First-principles data

Fe2H (P-4m2) was studied in DFT-r2SCAN, where its atomic volume equals 8.7 A^3/atom. Within HSEsol, GaZnBS4 (I-4) is found to have a computed minimum direct energy gap of 3.10 eV and a ρ of 3.71 g/cc.